Simulation summary

monoclinic In7SbSi8O28 [C2], wavelength: 310, thickness: 1000, diameter: 30, bias: 2, gap: own, bands: semilocal
functional: AMSET (on r2SCAN's bands)
mobility of electrons in the photodiode: 21.8 cm²/(V s)
mobility of holes in the photodiode: 0.4 cm²/(V s)